Simulation summary

crystal	symmetry	case	method	result
AlF3	Cmcm	interstitial F	r2SCAN with HSE06 band edges	emission width at 300 K (hole capture at charge -1) 0.73 eV
BaSrAg2Te2F2	P4mm	F vacancy	r2SCAN with HSE06 band edges	emission width at 300 K (hole capture at charge 0) 0.37 eV